Simulation summary

hybrid DFT (HSE06) gives the fluorine-lithium pair (F_O–Li_Zn) in monoclinic InGaZnO₄ (P2/m) (Ga and Zn ordered in rows, charge +1, spin 1/2, on the O site with 3 In and 1 Zn at a mean 2.12 Å, about Cs symmetry, nucleus: O with 1 Ga at 1.93 Å and 3 In at 2.20 to 2.29 Å, 2.73 Å from the atom with the most spin, mean of 2 alike) a smallest-magnitude principal value of the ¹⁷O hyperfine tensor of 4.86 MHz, a ¹⁷O A-tensor eigenvalue of intermediate magnitude of 4.98 MHz, an oxygen-17 hyperfine interaction tensor eigenvalue farthest from zero of -16.9 MHz and a core correction A_1c to the ¹⁷O Fermi-contact hyperfine coupling of 6.04 MHz.
rev-vdW-DF2 gives the reaction CH2CCC* → CH2C* + C2* on Ni/Si-terminated NiSi(111) precovered with 13.0 Si per nm² (1.16 nm² cell) a breaking C–C bond length in the transition state of 2.14 Å, a magnitude of the imaginary frequency at the transition state in the rigid-slab approximation of 296 cm-1, a net QTAIM charge on the adsorbate in the transition state of -3.25 e and a ZPE correction to E_a,fwd of -0.10 eV.
DFT (PBEsol) predicts that polar orthorhombic Hf₀.₅Zr₀.₅O₂ whose cation sites are 3.12% La and 3.12% Sc, with 1.56% of the O sites vacant to compensate (σ = 0, single SQS configuration, Hf₁₅Zr₁₅LaScO₆₃) (remark: not checked against measurements) has a direction-averaged optical permittivity of 5.30.
RPBE//r²SCAN+rVV10 gives the ligand transfer F* + AlCl(CH3)2 → Cl* + AlF(CH3)2, which hands Cl to a top Ga atom (originally bonded to 5 F) on 5-fold site on the GaF₃(011̄2) surface (simulation cell with a 2.01 nm² cross-section parallel to the surface) (remark: not checked against measurements; the ligand ends on another atom) an overall reaction energy, separated reactants to separated products of -0.33 eV.
r²SCAN with HSE06 band edges gives a molybdenum atom occupying an aluminum lattice site (Mo_Al) in cubic AlP (best-case growth conditions for incorporation, μ_Mo = -1.16 eV and μ_Al = -1.24 eV with the elemental standard states as zero) (remark: not checked against measurements) a formation energy E_f of the defect with charge +2 for a Fermi level at the top of the valence band of 1.54 eV, a formation energy E_f of the defect with charge +1 for a Fermi level at the top of the valence band of 1.44 eV, a formation energy E_f of the defect with charge 0 for a Fermi level at the top of the valence band of 3.06 eV, a formation energy E_f of the defect with charge -1 for a Fermi level at the top of the valence band of 5.24 eV, a formation energy E_f of the defect with charge -2 for a Fermi level at the top of the valence band of 8.24 eV and a formation energy with the Fermi level at midgap of 2.58 eV.
hybrid DFT (HSE06) predicts that an adatom of Cl on free-standing monolayer 1T-HfSe2 (remark: such values missed their lab check) has an ε(+/−) − E_v of 0.34 eV, an E_c − ε(+/−) of 1.02 eV and a (+1/-1) charge transition level relative to the vacuum level of -5.80 eV.
optB88-vdW//r²SCAN+rVV10 predicts that MoOCl4 adsorbed on a full inhibitor layer of trimethoxy(propyl)silane (bound by Si(nPr)(OMe)3 → SiC5H13O2* + CH2O* + ½ H2; 2.0 per nm²) on pristine Mo(110) (cell footprint 1.54 nm²) (remark: not checked against measurements) has a molecular adsorption energy (negative if bound) of -3.38 eV.
ωB97M-V//ωB97X-D3(BJ) predicts that gaseous ReI5 (name: rhenium pentaiodide) has a proportion of I 5p character in the extra electron's orbital in the optimised anion structure of 52 %, a proportion of Re 5d character in the extra electron's orbital in the optimised anion structure of 46 % and a root-mean-square radius of the excess electron's orbital at the optimized anion geometry of 2.3 Å.